* Ti2IrNiCu2Al2 in P-4m2, no. 115, neutral Al-on-Ir antisite, pure-element reservoirs, 32-atom supercell: r2SCAN+rVV10 ΔEf 1.86 eV
* Ir2ZnGa in Fm-3m, no. 225, neutral vacancy on the Ga sublattice, pure-element reservoirs, 32-atom supercell: DFT-HSE06 (remark: doubtful: it includes the strain energy of another functional's geometry) ΔEf 4.28 eV
* MgSc6SnN8 in P-42m, no. 111, neutral vacancy on the N sublattice (next to 1 Mg and 3 Sc), pure-element reservoirs, 32-atom supercell: DFT-PBEsol (remark: doubtful) ΔEf 3.75 eV
* InGa4P3As2 in I-4m2, no. 119, neutral vacancy on the P sublattice (site 2 of 2), pure-element reservoirs, 30-atom supercell: PET-OMat-S (machine-learned potential) ΔEf 3.05 eV
* Ti2WTa2C5 in R-3m, no. 166, neutral vacancy on the Ti sublattice, pure-element reservoirs, 40-atom supercell: DFT-r2SCAN ΔEf 5.79 eV
* MgCd2HgTe4 in Amm2, no. 38, neutral vacancy on the Te sublattice (next to 2 Cd and 2 Mg), pure-element reservoirs, 32-atom supercell: DFT-PBEsol ΔEf 2.76 eV
* CsTiTe2 in C2/c, no. 15, neutral vacancy on the Ti sublattice, pure-element reservoirs, 32-atom supercell: PET-OMat-S+D3(BJ) (machine-learned potential) ΔEf 1.11 eV
* AlBAs2 in R3m, neutral Al vacancy (site 2 of 2), 72-atom cell, from the pure elements: PET-OMat-S (machine-learned potential) ΔEf 1.38 eV
* Y4Ir4Ga in C2/m, no. 12, neutral vacancy on the Y sublattice (6-fold site), pure-element reservoirs, 27-atom supercell: DFT-PBEsol ΔEf 4.12 eV
* Ti6Ir7Al16 in Fm-3m, no. 225, neutral vacancy on the Ti sublattice, pure-element reservoirs, 29-atom supercell: DFT-r2SCAN ΔEf 2.59 eV
* PdBiS in P2_13, no. 198, neutral Pd-on-S antisite, pure-element reservoirs, 24-atom supercell: PET-OMAD-S (machine-learned potential) ΔEf 1.36 eV
* La2Rh3AuGa4 in P-4m2, neutral H interstitial, 30-atom cell, from the pure elements: DFT-PBEsol ΔEf -0.15 eV
* NbW3S5Te3 in P3m1, no. 156, neutral W-on-Te antisite (site 1 of 3), pure-element reservoirs, 36-atom supercell: MS1 (remark: doubtful: it includes the strain energy of another functional's geometry) ΔEf 4.27 eV
* AgCuHgGeSe4 in I-4, neutral Ag-on-Ge antisite, 32-atom cell, from the pure elements: DFT-PBEsol ΔEf 1.55 eV
* TiTa5C3 in R3, no. 146, neutral vacancy on the Ta sublattice (site 2 of 3), pure-element reservoirs, 36-atom supercell: TM (remark: doubtful: it includes the strain energy of another functional's geometry) ΔEf 5.94 eV
* InGaSSe in C2/m, neutral O interstitial, 24-atom cell, from the pure elements: HSE06+D3(BJ) (remark: doubtful: it includes the strain energy of another functional's geometry) ΔEf -1.08 eV